Crystal & Space group & System & Method & Result \\
\hline
rhombohedral NbTaC2 & R-3m & under 6 GPa pressure & AM05 & density of states within about 0.2 eV of the Fermi level 0.327 states/eV per atom; mean Fermi velocity 7.611 10⁵ m/s \\
TiSiC2 & P3m1 & - & HSE06 & theoretical band gap 1.85 eV \\